{"compound": "Cu", "space_group": "Fm-3m", "system": "cleavage fracture on a (111) plane decorated with Si_Cu substitutional defects, 4.52 Si atoms/nm² (1 per 4 primitive surface cells), charge-neutral supercell, cleaved between atomic layers 2.06 Å apart", "method": "RPBE on rescaled r2SCAN geometries", "remark": "not checked against measurements", "change in rigid work of separation per Si atom relative to the pure crystal [eV]": -0.31, "maximum traction under rigid separation (estimated at the r2SCAN peak-traction opening) [GPa]": 16.7, "peak traction change Δσ_max/σ_max,0 relative to the pure crystal (estimated at the r²SCAN peak opening) [%]": -3.9}
{"compound": "Pt", "space_group": "Fm-3m", "system": "cleavage fracture on a (111) plane decorated with Si_Pt substitutional defects, 3.72 Si atoms/nm² (1 per 4 primitive surface cells), charge-neutral supercell, cleaved between atomic layers 2.27 Å apart", "method": "r2SCAN+rVV10 on r2SCAN geometries", "remark": "not checked against measurements", "change in rigid work of separation per Si atom relative to the pure crystal [eV]": 0.18, "maximum traction under rigid separation (estimated at the r2SCAN peak-traction opening) [GPa]": 30.6, "peak traction change Δσ_max/σ_max,0 relative to the pure crystal (estimated at the r²SCAN peak opening) [%]": 2.6}